| crystal | space group | system | method | remark | result |
|---|---|---|---|---|---|
| C | Fd-3m | Be on C's site next to S on C's site, charge 0, atom: Be with 3 C at 1.61 Å and 1 S at 1.76 Å, part of the defect | PBEsol ΔSCF on r2SCAN geometries | such values missed their lab check, which had only other elements; one k-point can split like atoms by about 0.3 eV | Be 1s XPS chemical shift vs. Be on the C site (q = -2) 3.20 eV |
| 4H-SiC | P63mc | Be on Si's site next to interstitial H, 4H polytype, charge -1, on the Si site with 4 C at 1.89 to 1.90 Å, atom: Be with 1 H at 1.57 Å and 3 C at 1.79 to 1.80 Å, part of the defect | HSE06 ΔSCF on r2SCAN geometries | such values missed their lab check, which had only other elements | Be 1s XPS chemical shift vs. Be on the Si site (q = -2) 1.01 eV |